Calculated properties

Within r2SCAN, sodalite-type Na4Ga3Ge3O12Cl is found to have an optical dielectric constant of 2.50, an ionic permittivity of 3.03, an optical index n of 1.58, a birefringence Δn of 0.000, an electronic zero-frequency reflectivity R(0) of 0.051 and an electronic polarisability of 30.2 Å³ per formula unit.
Within r2SCAN+rVV10 and PBEsol+U, CrSbS4 [C2/m] is found to have an optical dielectric constant of 9.67, an ionic permittivity of 4.77, an optical index n of 3.11, a birefringence Δn of 0.803, an electronic zero-frequency reflectivity R(0) of 0.264 and an electronic polarisability of 22.4 Å³ per formula unit.
Ba2NiPtO6 [P-3m1] was studied in r2SCAN+U, where its optical dielectric constant equals 5.26, its ionic permittivity equals 27.4, its optical index n equals 2.29, its birefringence Δn equals 0.613, its electronic zero-frequency reflectivity R(0) equals 0.154 and its electronic polarisability equals 20.0 Å³ per formula unit.
Within HSE06, MgGa2GeO6 [C2/c] is found to have an optical dielectric constant of 3.13, an optical index n of 1.77, a birefringence Δn of 0.017, an electronic zero-frequency reflectivity R(0) of 0.077 and an electronic polarisability of 11.7 Å³ per formula unit.